First-principles data

[PBE] triclinic Sb2SeTe2 [P1], neutral tellurium vacancy (site 1 of 4), supercell size: 30 atoms, reference: pure elements: energy of formation = 1.2 eV
[rev-vdW-DF2] β-iron monoboride [Pnma] (remark: doubtful: it includes the strain energy of another functional's geometry): enthalpy of formation = -0.4 eV per atom; vs expt.: formation enthalpy -71.13 kJ/mol (298 K)